DFT results

Task: estimate the r2SCAN+U+rVV10 shifted to the HSE06 gap result for Fe(NH3)3F3 [P21/c].
Answer: refractive index n (λ → ∞) 1.54, high-frequency dielectric constant 2.37, refractive index at a wavelength of 589 nm 1.56, long-wavelength Δn 0.009, birefringence value (Δn) at λ = 589 nm 0.008 and Abbe coefficient 41

Q: What does r²SCAN give for Eu2GeMoO8 [I-4]?
A: The hole effective density of states (Nv) at 300 K is 5.1e+20 cm^-3, the spacing between the uppermost valence band and the next one of like spin is 0.00 eV and the depth of the opposite-spin valence-band top below the VBM is 0.28 eV.

Q: What does r²SCAN give for RaAg6Se4 [I4/mmm]?
A: The mean Bader atomic volume of silver is 20.4 Å^3, the mean Bader atomic volume of radium is 31.4 Å^3 and the mean Bader atomic volume of selenium is 26.7 Å^3.

Task: estimate the r²SCAN result for Mn2CrGa [P4/mmm].
Answer: μ_0M_s 0.76 T and spin polarization at the Fermi level -3 %